{"formula": "tetragonal Al5Co4Ir", "sg": "P4/mmm", "case": "(110) facet, 4.1 Å thick", "xc": "HSE06", "near-Fermi-level density of states (DOS, window half-width ≈ 0.2 eV) [states/eV per atom]": 0.475}
{"formula": "Ca3Mg2In3", "sg": "Immm", "case": "(100) surface, 11.7 Å film", "xc": "HSE06", "near-Fermi-level density of states (DOS, window half-width ≈ 0.2 eV) [states/eV per atom]": 0.516}
{"formula": "rhombohedral CuIrSrZn", "sg": "R3m", "case": "(11-20) facet, 6.4 Å thick", "xc": "r2SCAN+SOC", "near-Fermi-level density of states (DOS, window half-width ≈ 0.2 eV) [states/eV per atom]": 0.495}
{"formula": "NiAs-type ScTe", "sg": "P63/mmc", "case": "(11-20) facet, 10.1 Å thick", "xc": "r²SCAN", "near-Fermi-level density of states (DOS, window half-width ≈ 0.2 eV) [states/eV per atom]": 0.757}
{"formula": "trigonal Ir2RuSi2", "sg": "P-3m1", "case": "(0001) facet, 10.2 Å thick", "xc": "HSE06", "near-Fermi-level density of states (DOS, window half-width ≈ 0.2 eV) [states/eV per atom]": 0.313}
{"formula": "tetragonal AlRu2Ta3", "sg": "P4/mmm", "xc": "OFR2", "near-Fermi-level density of states (DOS, window half-width ≈ 0.2 eV) [states/eV per atom]": 0.656}
{"formula": "monoclinic Ag2Au5Pd2", "sg": "C2/m", "case": "(001) facet, 8.1 Å thick", "xc": "HISS", "remark": "doubtful", "near-Fermi-level density of states (DOS, window half-width ≈ 0.2 eV) [states/eV per atom]": 0.179}
{"formula": "CoNi3", "sg": "Imm2", "lab value": "CoNi3 (Fm-3m): ordered moment = 1.9 μB (for Co, neutron diffraction)", "xc": "r²SCAN", "near-Fermi-level density of states (DOS, window half-width ≈ 0.2 eV) [states/eV per atom]": 1.160, "avg. Fermi velocity vF [10⁵ m/s]": 2.593, "DOS spin polarization near EF [%]": -75.75, "Voigt–Reuss–Hill shear modulus [GPa]": 88.92, "VRH Young's modulus [GPa]": 235.5, "maximum local spin moment [μ_B]": 2.004}
{"formula": "tetragonal IrPt3", "sg": "P4/nmm", "case": "(100) facet, 8.2 Å thick", "xc": "PBEsol", "near-Fermi-level density of states (DOS, window half-width ≈ 0.2 eV) [states/eV per atom]": 1.682}
{"formula": "orthorhombic CeLiSn2", "sg": "Cmcm", "xc": "PBEsol", "near-Fermi-level density of states (DOS, window half-width ≈ 0.2 eV) [states/eV per atom]": 2.455, "DOS spin polarization near EF [%]": 84.22, "maximum local spin moment [μ_B]": 0.884}
{"formula": "tetragonal IrRuSi2Sr", "sg": "I-4m2", "xc": "HSE06", "near-Fermi-level density of states (DOS, window half-width ≈ 0.2 eV) [states/eV per atom]": 0.345}
{"formula": "Ag6LaSr2", "case": "(10-10)-oriented slab, film thickness ca. 14 Å, Miller–Bravais indices {11-20} in the hexagonal parent, Au substitution at the outermost Ag positions", "xc": "HSE06", "remark": "doubtful", "near-Fermi-level density of states (DOS, window half-width ≈ 0.2 eV) [states/eV per atom]": 0.383}
{"formula": "D023 Ag3Mg", "case": "(100) facet, 6.1 Å thick", "xc": "r²SCAN", "near-Fermi-level density of states (DOS, window half-width ≈ 0.2 eV) [states/eV per atom]": 0.327}
{"formula": "trigonal CSnTaZr", "sg": "P-3m1", "case": "(10-10) facet, 11.4 Å thick", "xc": "HSE06", "near-Fermi-level density of states (DOS, window half-width ≈ 0.2 eV) [states/eV per atom]": 0.486}
{"formula": "orthorhombic OSiZr3", "sg": "Cmcm", "xc": "optPBE-vdW", "near-Fermi-level density of states (DOS, window half-width ≈ 0.2 eV) [states/eV per atom]": 0.369}
{"formula": "tetragonal Au8Cr", "sg": "I4/mmm", "xc": "r²SCAN", "near-Fermi-level density of states (DOS, window half-width ≈ 0.2 eV) [states/eV per atom]": 0.299, "DOS spin polarization near EF [%]": -11.45, "maximum local spin moment [μ_B]": 3.983}
{"formula": "orthorhombic GeTi5", "sg": "Cmmm", "xc": "r2SCAN+SOC", "near-Fermi-level density of states (DOS, window half-width ≈ 0.2 eV) [states/eV per atom]": 0.939}
{"formula": "rhombohedral Fe3Pt", "sg": "R-3m", "lab value": "Fe3Pt (Cu3Au type, Pm-3m): ordered moment = 2.7 μB (for Fe, 4.2 K, atomically ordered)", "xc": "PBEsol", "near-Fermi-level density of states (DOS, window half-width ≈ 0.2 eV) [states/eV per atom]": 0.692, "avg. Fermi velocity vF [10⁵ m/s]": 4.143, "DOS spin polarization near EF [%]": -52.01, "maximum local spin moment [μ_B]": 2.766}
{"formula": "cubic AlCu2Ti", "sg": "Fm-3m", "xc": "LDA", "near-Fermi-level density of states (DOS, window half-width ≈ 0.2 eV) [states/eV per atom]": 0.425, "avg. Fermi velocity vF [10⁵ m/s]": 4.975}
{"formula": "tetragonal NbRu3TaTi", "sg": "P4mm", "xc": "r2SCAN+SOC", "near-Fermi-level density of states (DOS, window half-width ≈ 0.2 eV) [states/eV per atom]": 0.723}
{"formula": "tetragonal Cu2MgZn4", "sg": "I4/mmm", "case": "(101) facet, 7.7 Å thick", "xc": "PBEsol+D3(BJ)", "near-Fermi-level density of states (DOS, window half-width ≈ 0.2 eV) [states/eV per atom]": 0.369}
{"formula": "hexagonal GaMgSc", "sg": "P-62m", "case": "(10-10) facet, 18.1 Å thick", "xc": "r²SCAN", "near-Fermi-level density of states (DOS, window half-width ≈ 0.2 eV) [states/eV per atom]": 0.491}
{"formula": "rhombohedral BaCu2Ni", "sg": "R3m", "xc": "HSE06", "near-Fermi-level density of states (DOS, window half-width ≈ 0.2 eV) [states/eV per atom]": 0.411, "avg. Fermi velocity vF [10⁵ m/s]": 6.398}
{"formula": "BaMgAg", "sg": "I4/mmm", "case": "(100) surface, 4.7 Å film", "xc": "PBEsol", "near-Fermi-level density of states (DOS, window half-width ≈ 0.2 eV) [states/eV per atom]": 0.728}
{"formula": "monoclinic CNNbTi", "sg": "C2/m", "case": "(110) facet, 7.8 Å thick", "xc": "vdW-DF3-opt1", "near-Fermi-level density of states (DOS, window half-width ≈ 0.2 eV) [states/eV per atom]": 0.410}
{"formula": "rhombohedral Al2CoFe4", "sg": "R-3m", "case": "(0001) facet, 5.8 Å thick", "xc": "PBEsol+SOC", "near-Fermi-level density of states (DOS, window half-width ≈ 0.2 eV) [states/eV per atom]": 0.899, "maximum local spin moment [μ_B]": 2.591, "magnitude of the largest atomic orbital magnetic moment [μ_B]": 0.053}
{"formula": "hexagonal B6Nb2Y", "sg": "P6/mmm", "case": "(10-10) facet, 9.4 Å thick", "xc": "HSE06", "near-Fermi-level density of states (DOS, window half-width ≈ 0.2 eV) [states/eV per atom]": 0.267}
{"formula": "AlCaGa2Mg", "case": "(100)-oriented slab, roughly 11 Å in thickness, outermost Al sites occupied by Ge", "xc": "PBEsol", "near-Fermi-level density of states (DOS, window half-width ≈ 0.2 eV) [states/eV per atom]": 0.431}
{"formula": "Co3PtPd2", "sg": "C2/m", "xc": "HSE12s", "near-Fermi-level density of states (DOS, window half-width ≈ 0.2 eV) [states/eV per atom]": 0.260, "DOS spin polarization near EF [%]": -6.20, "maximum local spin moment [μ_B]": 2.475}
{"formula": "rhombohedral IrNi", "sg": "R-3m", "case": "(10-10) facet, 5.3 Å thick", "xc": "PBEsol", "near-Fermi-level density of states (DOS, window half-width ≈ 0.2 eV) [states/eV per atom]": 1.757, "DOS spin polarization near EF [%]": -11.17, "maximum local spin moment [μ_B]": 0.540}
{"formula": "Ba4Zn2In", "sg": "R-3m", "case": "(0001) surface, 9.3 Å film", "xc": "HSE06", "near-Fermi-level density of states (DOS, window half-width ≈ 0.2 eV) [states/eV per atom]": 0.697}
{"formula": "Rh3Ga", "sg": "Pmmn", "case": "(100) surface, 4.4 Å film", "xc": "SOGGA", "remark": "doubtful", "near-Fermi-level density of states (DOS, window half-width ≈ 0.2 eV) [states/eV per atom]": 1.189}